* NiRhPd (space group I4mm): r²SCAN interband ε_2 at 0.5 eV 113, interband ε_2 at 0.75 eV 83, interband ε_2 at 1 eV 66, interband ε_2 at 1.25 eV 44, interband ε_2 at 1.5 eV 35, interband ε_2 at 2 eV 24
* Ag5NiBr8 (silver nickel bromide) (space group Immm): r2SCAN+U+rVV10 D(E_F) 0.39 per eV per atom
* V4Pt2CN (space group P-3m1): r²SCAN C-site V_zz 0.07 ×10²¹ V/m², quadrupole asymmetry parameter for carbon 0.00, N-site V_zz 0.06 ×10²¹ V/m², quadrupole asymmetry parameter for nitrogen 0.00, magnitude of e²qQ/h at the N site 0.028 MHz, max. NQR freq. (N) 0.021 MHz
* HfAu9 (space group C2/m): r²SCAN Fermi-level density of states g(E_F) in the presence of SOC 0.35 per eV per atom
* Ti5Sn2P2 (space group Cmce): r²SCAN minimum titanium–phosphorus bond distance d_min 2.46 Å, minimum titanium–tin bond distance d_min 2.80 Å
* Pm(OH)3 (space group P63/m): r2SCAN shifted to the HSE06 gap refractive index in the long-wavelength limit 1.74, ε_∞ 3.03, n at 589 nm 1.76, zero-frequency electronic birefringence Δn(0) 0.022, birefringence at 589 nm 0.026, Abbe number 57
* LiY4BiS8 (lithium yttrium bismuth sulfide) (space group R3m): HSE computed minimum direct band gap 3.00 eV, computed band-gap energy (incl. SOC) 2.66 eV, computed smallest direct gap including spin–orbit coupling (SOC) 2.67 eV
* Fe4MgO16P4 (space group P-1): r2SCAN+U minimum phosphorus–oxygen bond distance d_min 1.50 Å, minimum iron–oxygen bond distance d_min 1.91 Å, minimum magnesium–oxygen bond distance d_min 2.06 Å
* Ag4Zn5Ga (space group P4/mmm): r²SCAN minimum silver–zinc bond distance d_min 2.76 Å, minimum zinc–gallium bond distance d_min 2.80 Å
* TaFe2B (space group Cmcm): r²SCAN magnetic moment 0.00 μB per atom
* YPd9Zn2 intermetallic (space group P4/mmm): r²SCAN second-order elastic constant C11 180 GPa, second-order elastic constant C12 134 GPa, second-order elastic constant C13 150 GPa, second-order elastic constant C33 177 GPa, second-order elastic constant C44 71.4 GPa, second-order elastic constant C66 55.4 GPa
* Lu5Re2C7 (lutetium rhenium carbide) (space group Cmmm): r²SCAN real part of the dielectric function at 633 nm 8.1, absorptive part ε_2 of the complex permittivity for 633 nm light 14